DFT results

r²SCAN gives a nitrogen interstitial in monoclinic ZrO2 in No. 14 (net spin 1 μB at charge +4 and 0 μB at charge +3, in a metastable form at charge +3) (remark: one charge is never the lowest (negative U); the host also self-traps holes; such energies were too low in their lab check) a vertical photoionisation energy for hole release from charge state +4 of 1.78 eV.
r²SCAN gives fluorine at the oxygen position paired with a vacancy on the oxygen sublattice in quartz (SiO2) in No. 154 (net spin 1 μB at charge 0 and 0 μB at charge -1, in a metastable form at charge -1) (remark: such energies were too low in their lab check) an E_opt (vertical), electron photoionization to the conduction band from charge -1 of 2.66 eV and a vertical emission energy for radiative hole capture at charge state -1 of 3.95 eV.